Simulation summary

crystal & space group & functional & result \\
\hline
Ca$_2$IrCuAl & No. 44 & DFT (r2SCAN) & ρλ product along the least favorable axis 26.6 ×10⁻¹⁶ Ω m² \\
La$_2$Rh$_2$Ga & No. 64 & DFT (r2SCAN) & ρλ product along the least favorable axis 20.3 ×10⁻¹⁶ Ω m² \\
Ge₂Sb₂TaZr & P4mm & DFT (r2SCAN) & ρλ product along the least favorable axis 80.3 ×10⁻¹⁶ Ω m² \\
Pd$_5$AuBi$_4$ & No. 79 & DFT (r2SCAN) & ρλ product along the least favorable axis 17.4 ×10⁻¹⁶ Ω m² \\
PdSiP & No. 12 & DFT (r2SCAN) & ρλ product along the least favorable axis 136 ×10⁻¹⁶ Ω m² \\
SrCaRh & No. 64 & DFT (r2SCAN) & ρλ product along the least favorable axis 49.3 ×10⁻¹⁶ Ω m²; charge-current spin polarization P$_j$ -13 % \\
Y4Mg5In & C2/m & DFT (r2SCAN) & ρλ product along the least favorable axis 26.6 ×10⁻¹⁶ Ω m²; charge-current spin polarization P$_j$ 2 % \\
Sc$_{12}$Cu$_5$In & No. 71 & DFT (r2SCAN) & ρλ product along the least favorable axis 69.6 ×10⁻¹⁶ Ω m² \\